DFT results

1. W2MoO9 (space group Cmmm), +4.5% biaxial strain in the (001) plane, other dimensions held: PBEsol elastic strain energy 78.57 meV atom⁻¹, mean in-plane stress σ_∥ (positive = tensile) 17.29 GPa
2. K6TaNbSe16 (space group C2), +2% biaxial strain in the (001) plane, other dimensions held: PBE elastic strain energy 2.285 meV atom⁻¹, mean in-plane stress σ_∥ (positive = tensile) 0.592 GPa
3. C40 WSi2, +1.6% biaxial strain in the (0001) plane: PW91 elastic strain energy 7.952 meV atom⁻¹, mean in-plane stress σ_∥ (positive = tensile) 5.636 GPa
4. V2W3N5 (space group P-6m2), +1.2% uniaxial strain along [0001]: PET-MAD-S 1.6 (machine-learned potential) elastic strain energy 2.460 meV atom⁻¹, longitudinal stress in uniaxial tension (+) or compression (−) 7.063 GPa
5. Fe4CoPt5 (space group P4/mmm), -0.75% uniaxial strain along [100]: PBEsol (remark: doubtful) elastic strain energy 0.913 meV atom⁻¹
6. zincblende GaBi, +1% uniaxial strain along [110]: PET-OMAD-S (machine-learned potential) elastic strain energy 0.407 meV atom⁻¹, longitudinal stress in uniaxial tension (+) or compression (−) 0.414 GPa
7. NbW2IrO8 (space group Cmmm), +3.38% shear strain between [100] and [010]: PBE elastic strain energy 1.876 meV atom⁻¹, σ_shear 1.455 GPa
8. ZrGeSi2O8 (space group C2), -3% biaxial strain in the (100) plane: rigid-ion Morse (force field) elastic strain energy 1.050 meV atom⁻¹, mean in-plane stress σ_∥ (positive = tensile) -0.371 GPa
9. c-BP, +0.8% biaxial strain in the (001) plane: WC elastic strain energy 1.819 meV atom⁻¹, mean in-plane stress σ_∥ (positive = tensile) 3.034 GPa
10. Ti2TaAl3 (space group Pmmm), +3% biaxial strain in the (100) plane: SevenNet-0 (machine-learned potential) elastic strain energy 9.758 meV atom⁻¹, mean in-plane stress σ_∥ (positive = tensile) 3.300 GPa
11. LiH (space group Fm-3m), -2.4% biaxial strain in the (111) plane: PBE+D2 elastic strain energy 4.047 meV atom⁻¹, mean in-plane stress σ_∥ (positive = tensile) -3.979 GPa
12. NbTi3O8 (space group C2/m), +2.4% biaxial strain in the (100) plane: GFN1-xTB (tight binding) elastic strain energy 8.018 meV atom⁻¹, mean in-plane stress σ_∥ (positive = tensile) 5.460 GPa
13. Co3O4 (space group Fd-3m), -1.5% uniaxial strain along [001]: PBE (remark: doubtful) elastic strain energy 0.302 meV atom⁻¹, longitudinal stress in uniaxial tension (+) or compression (−) -0.684 GPa
14. MoS2, atomically thin sheet, +1.6% biaxial strain in its plane: GFN1-xTB (tight binding) elastic strain energy 5.281 meV atom⁻¹, avg. in-plane σ_2D (tension > 0) 1.650 N/m
15. MgBi (space group P-6m2), -1% biaxial strain in the (0001) plane: PET-OMAD-S (machine-learned potential) elastic strain energy 0.398 meV atom⁻¹, mean in-plane stress σ_∥ (positive = tensile) -0.220 GPa
16. In3V3N8 (space group Pm), +1.2% biaxial strain in the (001) plane: PET-OMAD-S (machine-learned potential) elastic strain energy 1.817 meV atom⁻¹, mean in-plane stress σ_∥ (positive = tensile) 1.601 GPa
17. HfWCo (space group Fmmm), +1.5% biaxial strain in the (100) plane: CHGNet 0.3.0 (machine-learned potential) elastic strain energy 4.478 meV atom⁻¹, mean in-plane stress σ_∥ (positive = tensile) 3.109 GPa
18. TiFe (space group Pm-3m), +3.6% biaxial strain in the (001) plane, other dimensions held: PET-OMat-S (machine-learned potential) elastic strain energy 42.95 meV atom⁻¹, mean in-plane stress σ_∥ (positive = tensile) 13.81 GPa
19. Zr2TlC (space group P63/mmc), -3% biaxial strain in the (11-20) plane: PBEsol (remark: doubtful) elastic strain energy 31.65 meV atom⁻¹
20. W5Mo3 (space group P2), +1.12% shear strain between [001] and [010]: EAM (force field) elastic strain energy 0.878 meV atom⁻¹, σ_shear 1.588 GPa
21. InS, sheet, +1.6% biaxial strain in its plane: PBE+D3 elastic strain energy 3.856 meV atom⁻¹, avg. in-plane σ_2D (tension > 0) 1.099 N/m
22. In3GaPAs3 (space group Pmm2), -1.5% uniaxial strain along [100]: PBEsol elastic strain energy 1.510 meV atom⁻¹, longitudinal stress in uniaxial tension (+) or compression (−) -1.248 GPa
23. Ba2TiOF6 (space group Cc), -1.5% uniaxial strain along [010]: PBEsol elastic strain energy 0.670 meV atom⁻¹, longitudinal stress in uniaxial tension (+) or compression (−) -0.923 GPa
24. Al4PAs3 (space group R3m), -3% biaxial strain in the (0001) plane: PBEsol elastic strain energy 22.64 meV atom⁻¹, mean in-plane stress σ_∥ (positive = tensile) -5.494 GPa
25. InAlN2 (space group Pmc21), +0.8% biaxial strain in the (001) plane: PBE elastic strain energy 1.587 meV atom⁻¹, mean in-plane stress σ_∥ (positive = tensile) 2.503 GPa
26. rutile GeO2, -0.75% uniaxial strain along [001]: PBEsol elastic strain energy 0.743 meV atom⁻¹, longitudinal stress in uniaxial tension (+) or compression (−) -3.181 GPa
27. Sb3AsSe3 (space group R3m), +2.4% uniaxial strain along [1-100], other dimensions held: LDA elastic strain energy 1.345 meV atom⁻¹, longitudinal stress in uniaxial tension (+) or compression (−) 0.676 GPa
28. Co3Cu (space group I4/mmm), -0.8% biaxial strain in the (110) plane: MEAM (force field) elastic strain energy 1.531 meV atom⁻¹, mean in-plane stress σ_∥ (positive = tensile) -2.702 GPa
29. InGaP2 (space group P3m1), +2% uniaxial strain along [0001], other dimensions held: PBEsol+D3(BJ) elastic strain energy 4.473 meV atom⁻¹, longitudinal stress in uniaxial tension (+) or compression (−) 3.195 GPa
30. Ta7W (space group Im-3m), +4.5% biaxial strain in the (001) plane, other dimensions held: MACE-MPA-0 (machine-learned potential) elastic strain energy 88.39 meV atom⁻¹, mean in-plane stress σ_∥ (positive = tensile) 15.08 GPa
31. Y3SiN4Br (space group P-43m), +3% shear strain between [110] and [001]: PET-MAD-S 1.6 (machine-learned potential) elastic strain energy 2.367 meV atom⁻¹, σ_shear 1.526 GPa
32. Bi4Sb2Te9, atomically thin sheet, +0.5% biaxial strain in its plane: PBEsol elastic strain energy 0.355 meV atom⁻¹, avg. in-plane σ_2D (tension > 0) 0.356 N/m